| formula | space group | case | method | remark | result |
|---|---|---|---|---|---|
| NiAu4In | P4/mmm | - | HSE06 | - | computed E_g 0.00 eV |
| Al6 B1 Ga1 N8 | P-4m2 | (001) biaxial strain, ε = +1% | HSE06+BSE | - | n(589 nm) with excitonic effects 2.250 |
| AuAlS2 | I4/mcm | - | SG4 | - | computed E_g 0.00 eV |
| Cl4 K1 Na1 Tl2 | P2/m | - | r2SCAN | without LO-TO splitting | highest Γ-point phonon frequency 172 cm-1 |
| Ba1 Mg1 O1 Po1 | P63mc | - | r2SCAN | - | lowest zone-center optical phonon frequency (negative if imaginary) 38.44 cm-1; mean electronic dielectric constant ε_∞ 4.972; long-wavelength refractive index n_∞ averaged over polarisation directions 2.230 |
| Cu1 Mg2 Ni1 | P4/mmm | - | PBEsol | - | ΔH_f -0.08 eV atom⁻¹ |
| F1 Ga1 S1 | R3m | 6 GPa | rVV10 | without LO-TO splitting | highest Γ-point phonon frequency 601 cm-1 |
| In1 Nb1 Ta1 | I4mm | - | r2SCAN | - | ΔH_f 0.01 eV atom⁻¹ |